DFT results

chlorine-terminated Si(001) 2×1 surface, band of the symmetric Ge-H stretch of GeH3 bonded to Ge (one mode per cell) at the reacting site after the step GeH4(g) + Cl* → GeH3* + HCl(g) (at a surface Ge atom next to Si), supercell cross-section 2.4 nm² / rev-vdW-DF2 (remark: the product may have lower forms) / band position (harmonic approximation): 2079 cm-1
low quartz (SiO2), C_Si-C_Si pair, charge +1, C1 symmetry, local vibrational mode: the 5th highest of 5, mostly of atoms other than the defect's C and C / r2SCAN (remark: its lab check passed, but had no case like this; may lie within the host's longitudinal optical band) / harmonic wavenumber ν̃: 1239 cm-1